First-principles data

clean Mo(110), C atom (bonded to O and Mo, and to 3 Mo of the surface; C-O 1.36 Å, C-Mo 2.51 Å, C-surface Mo 2.02 to 2.28 Å; one of 2 alike) of intact adsorbed Mo(CO)6, θ = 0.89 nm⁻²; PBEsol ΔSCF on r2SCAN+rVV10 geometries (remark: not checked against measurements; partly dissociated, with a bond stretched by over 18%); chemical shift ΔE_b of the C 1s photoelectron line after adding the work function of the surface without adsorbates, taking C attached to O and Mo in gas-phase Mo hexacarbonyl as zero: -4.13 eV
HZO (space group Pc), (C_O + H_i) complex, polar orthorhombic phase, Hf and Zr in alternate (001) planes, charge -3, on the O site with 2 Hf at 2.13 to 2.25 Å and 2 Zr at 2.13 to 2.26 Å, atom: C with 2 Zr at 2.09 to 2.12 Å, 2 Hf at 2.10 to 2.15 Å and 3 O at 2.67 to 2.71 Å, part of the defect; r2SCAN ΔSCF (remark: such values missed their lab check); C 1s BE shift referenced to the carbon-on-oxygen defect with charge -2: -0.01 eV; initial-state C 1s binding-energy shift with respect to the C_O defect with charge -2: -0.01 eV; final-state component of the C 1s CLS (vs. C_O with q = -2): 0.00 eV
bare NiAl(110), C atom (bonded to 3 H and Al; one of 2 alike) of intact adsorbed AlMe2(OiPr), coverage 1.08 per nm²; PBEsol ΔSCF on r2SCAN+rVV10 geometries (remark: not checked against measurements); ΔBE (C 1s, adsorbate-free surface WF added) vs. C bonded to 3 H and Al in the gas-phase DMAI monomer, AlMe2(OiPr): -1.92 eV
bare (110) face of RuAl, C atom (in CHO2; bonded to 2 O, and to 2 Ru of the surface) of reacted HCOOH (split into CHO2 (on Al and Ru) and H (on Ru)), θ = 1.00 nm⁻²; r2SCAN ΔSCF on r2SCAN+rVV10 geometries (remark: not checked against measurements; other products may be lower); C 1s core-electron binding energy shift (ΔCEBE) relative to C attached to H and 2 O in an isolated HCOOH molecule, after adding the adsorbate-free slab's work function: -4.41 eV; initial-state part of the C 1s shift (relative to C bonded to H and 2 O in gaseous HCOOH, after adding the adsorbate-free surface's work function): 0.43 eV; final-state (screening) part of the C 1s shift (relative to C bonded to H and 2 O in gaseous HCOOH, after adding the adsorbate-free surface's work function): -4.84 eV
bare TiN(100), C atom (bonded to 3 H and Si; one of 3 alike) of intact adsorbed SiMe3(OMe), coverage 0.86 per nm²; RPBE ΔSCF on r2SCAN+rVV10 geometries (remark: not checked against measurements; the hole is probably overscreened in this small cell); core-level C 1s binding-energy shift (relative to C bonded to 3 H and Si in gaseous SiMe3(OMe), after adding the adsorbate-free surface's work function): -1.54 eV
(101) surface of α-cristobalite SiO2 with a single-silanol density of 4.9 nm⁻², C atom (in C4H12NSi; bonded to 2 H, N and C; one of 2 alike) of the adsorbed product of the step O-H* + SiH2(NEt2)2 → O-SiH2(NEt2)* + HNEt2, θ = 0.61 nm⁻²; r2SCAN ΔSCF on r2SCAN+rVV10 geometries (remark: not checked against measurements; the product may have lower forms); core-level C 1s binding-energy shift (relative to C bonded to 2 H, N and C in gaseous SiH2(NEt2)2): 0.08 eV; initial-state part of the C 1s shift (relative to C bonded to 2 H, N and C in gaseous SiH2(NEt2)2): 0.70 eV; final-state (screening) part of the C 1s shift (relative to C bonded to 2 H, N and C in gaseous SiH2(NEt2)2): -0.62 eV
bare (-111) surface of monoclinic ZrO2, C atom (in C2H6N; bonded to 3 H and N; one of 2 alike) of the adsorbed product of the step Hf(NMe2)4 → Hf(NMe2)3* + NMe2*, θ = 0.75 nm⁻²; HSE06 ΔSCF on r2SCAN+rVV10 geometries (remark: not checked against measurements; the product may have lower forms); C 1s CLS vs. the C site with one N and 3 H as bonded neighbours in gas-phase TDMAHf: -1.24 eV
CoSi2(111) without adsorbates, its outer trilayer consisting of one Co plane between two Si planes, C atom (in C2H5; bonded to 2 H and C, and to Si of the surface) of reacted GaEt3 (split into C4H10Ga (on Co and Si) and C2H5 (on Si)), θ = 0.91 nm⁻²; PBEsol ΔSCF on r2SCAN+rVV10 geometries (remark: not checked against measurements; other products may be lower); core-level C 1s binding-energy shift (relative to C bonded to 2 H, C and Ga in gaseous GaEt3, after adding the adsorbate-free surface's work function): -0.98 eV
OH- and H-passivated Si(100)-2×1 (one of each per dimer, OH lining one side of the row and H the other), C atom (in C11H24N3Zr; bonded to H, 2 C and Zr; one of 5 alike) of reacted ZrCp(NMe2)3 (turned into C11H24N3Zr (with H from the slab, on O)), θ = 0.85 nm⁻²; HSE06 ΔSCF on r2SCAN+rVV10 geometries (remark: not checked against measurements; other products may be lower); core-level C 1s binding-energy shift (relative to C bonded to H, 2 C and Zr in gaseous ZrCp(NMe2)3): -0.35 eV
O-precovered Ru(0001) (0.25 ML, hcp sites, 2×2), C atom (bonded to H, C and S, and to O of the surface) of intact adsorbed thiophene, θ = 0.99 nm⁻²; r2SCAN ΔSCF on r2SCAN+rVV10 geometries (remark: not checked against measurements; partly dissociated, with a bond stretched by over 18%; a bond of the surface opens); core-level C 1s binding-energy shift (relative to C bonded to H, C and S in gaseous thiophene, after adding the adsorbate-free surface's work function): 0.19 eV; initial-state part of the C 1s shift (relative to C bonded to H, C and S in gaseous thiophene, after adding the adsorbate-free surface's work function): 2.76 eV; final-state (screening) part of the C 1s shift (relative to C bonded to H, C and S in gaseous thiophene, after adding the adsorbate-free surface's work function): -2.57 eV
(0001)-oriented β-Si3N4 with surface concentrations of 6.0 × 10¹⁴ NH2/cm² and 6.0 × 10¹⁴ NH/cm², C atom (in CH3O3S, which has no bond to the surface; bonded to 3 H and S) of reacted MeSO3H (split into CH3O3S (with no bond to the surface) and H (on N)), θ = 0.67 nm⁻²; PBEsol ΔSCF on r2SCAN+rVV10 geometries (remark: not checked against measurements; other products may be lower); C 1s binding energy shift with respect to C bound to 3 H and one S in gaseous methanesulfonic acid: -2.56 eV
hydroxylated α-Al2O3(0001) slab carrying 15.3 bridging OH groups per square nanometer of surface, C atom (in C4H10Al; bonded to 3 H and C; one of 2 alike) of the adsorbed product of the step O-H* + AlEt3 → O-AlEt2* + C2H6, θ = 0.73 nm⁻²; PBEsol ΔSCF on r2SCAN+rVV10 geometries (remark: not checked against measurements; the product may have lower forms); C 1s XPS chemical shift vs. C bonded to 3 H and one C in gaseous triethylaluminium: -1.58 eV
bare monoclinic HfO2(-111), C atom (bonded to 3 C and Ru; one of 2 alike) of intact adsorbed Ru(EtCp)2, coverage 0.76 per nm²; PBEsol ΔSCF on r2SCAN+rVV10 geometries (remark: not checked against measurements); core-level C 1s binding-energy shift (relative to C bonded to 3 C and Ru in gaseous Ru(EtCp)2): 0.14 eV
nitrided SiO2/4H-SiC (polar faces), C atom (bonded to 1 C at 1.67 Å and 4 Si at 1.78 to 1.89 Å; 1.7 Å from the defect's centre; 1.7 Å into the 4H-SiC from the interface at the Si face (0001) of 4H-SiC) at a C dangling bond (backed by three Si, a C adatom over a second-layer C) (charge +1; at the interface at the Si face (0001) of 4H-SiC) in a stack; HSE06 ΔSCF (remark: atoms' shifts narrowly missed their lab check; one small model of the interface); C 1s core-level shift (CLS) referenced to the average binding energy inside the 4H-SiC with the defect absent: 0.91 eV
clean Ir(111), C atom (in C6H5CoO; bonded to H, 2 C and Co; one of 5 alike) of the adsorbed product of the step CoCp(CO)2 → Co(C5H5)(CO)* + CO*, θ = 0.98 nm⁻²; PBEsol ΔSCF on r2SCAN+rVV10 geometries (remark: not checked against measurements; the product may have lower forms); core-level C 1s binding-energy shift (relative to C bonded to H, 2 C and Co in gaseous CoCp(CO)2, after adding the adsorbate-free surface's work function): -1.11 eV
clean Rh(111), C atom (bonded to O and Co, and to Rh of the surface; one of 2 alike) of intact adsorbed CoCp(CO)2, θ = 1.01 nm⁻²; r2SCAN ΔSCF on r2SCAN+rVV10 geometries (remark: not checked against measurements; at best metastable, as a reacted form is lower); C 1s core-level shift relative to C bonded to O and Co in gas-phase CoCp(CO)2, after adding the work function of the adsorbate-free surface: -2.08 eV; initial-state part of the C 1s shift (relative to C bonded to O and Co in gaseous CoCp(CO)2, after adding the adsorbate-free surface's work function): 0.81 eV; final-state (screening) part of the C 1s shift (relative to C bonded to O and Co in gaseous CoCp(CO)2, after adding the adsorbate-free surface's work function): -2.89 eV